Calculated properties

Calculations on a Hf atom (bonded to 6 O at 2.00 to 2.75 Å; 1.9 Å from the defect's centre; 5.1 Å into the amorphous HfO2 from the SiO2/HfO2 interface nearest the channel's upper face) at an O vacancy (charge 0; 4.8 Å into the amorphous HfO2 from the SiO2/HfO2 interface nearest the channel's upper face) in a stack of HfO2/SiO2 gate stack on Si(110) with hybrid DFT (HSE06) (remark: one small model of the interface) yield an intrinsic-atomic-orbital (IAO) charge of Hf (ground state) of 1.14 e.
With hybrid DFT (HSE06), we obtain for a Hf atom (bonded to 8 O at 2.08 to 2.46 Å; 2.1 Å into the amorphous HfO2 from the SiO2/HfO2 interface nearest the channel's upper face) in a stack of HfO2/SiO2 on strained Si0.5Ge0.5(001) with the in-plane lattice constant of Si (remark: one small model of the interface; the alloy is an ordered stand-in) an intrinsic-atomic-orbital (IAO) charge of Hf (ground state) of 1.53 e.